Li₇CuGa₈Te₁₆(210) surface (P4̄) by r²SCAN → surface energy 0.52 J m⁻²
defect chalcopyrite HgAl₂S₄ by NEVPT2 → Co²⁺ ⁴A_2 → ⁴T_1(F) transition energy 0.79 eV, energy of the ⁴T_1(⁴P) absorption band of Co²⁺ 2.37 eV
Na₂ThN₂ (P3̄m1) by r²SCAN+rVV10 → total magnetic moment per atom 0.00 μB/atom
CuAlGe₂P₄ (I4̄) by r²SCAN → volumetric mass density 3.85 g/cc, cohesion energy 3.90 eV per atom
CsNb3O6 (R-3c) by r²SCAN+rVV10 → formation energy -2.62 eV per atom
PaNiAs (P6̄m2) by r²SCAN → formation energy -0.92 eV per atom
Fe4BSb2 (I4/mcm) by r²SCAN, with faces that a learned potential relaxed and DFT didn't → nanoparticle formation energy ΔEf at a size of 5 nm, using slab models relaxed only with a machine-learned interatomic potential 0.150 eV per atom
BaTiSe₃ (Pnma) by r²SCAN+rVV10 → average volume per atom 25.5 Å^3/atom
InAt (Fm-3m) by HSE06 → average volume per atom 45.3 Å^3/atom
LiTaAl₂(311) surface (P4/mmm) by r²SCAN → surface energy 1.89 J m⁻²
Ta4TlTe2 (I4/mmm) by r²SCAN → formation energy -0.18 eV per atom
MgZn₂In₃Al₄SnSbN₁₂ (P1) by G₀W₀@r²SCAN (with r²SCAN's spin-orbit coupling added) → calculated min. direct gap (G0W0, incl. SOC) 2.48 eV, calculated difference between the direct and fundamental band gaps (G0W0+SOC) 0.00 eV
tetragonal WSi₂ (I4/mmm), Hᵢ by r²SCAN → binding energy for single-H insertion -1.63 eV, partial atomic volume of a single added H atom 3.6 Å³, Δμ_tot of the cell upon incorporation of a single H atom 0.00 Bohr magnetons
WB₆O₁₂ (R3̄), compare: mixture by LDA against the same mixture relaxed again → formation energy with respect to competing phases (LDA) 51 meV/atom
Y5Rh2Pd13 (P4/mmm) by r²SCAN → volumetric mass density 9.90 g/cc, ΔE vs. competing phases 38 meV/atom, cohesion energy 5.05 eV per atom, total DOS at the Fermi energy 0.50 per eV per atom
CoNiPt4 (P3m1) by r²SCAN (remark: the magnetic order is undecided) → maximum magnetic moment on an individual atom 2.18 Bohr magnetons, net magnetization 0.00 T, spin polarization ratio at the Fermi energy (absolute value) 0.00 %, lowest energy among non-FM spin configurations, referenced to FM -1 meV per magnetic atom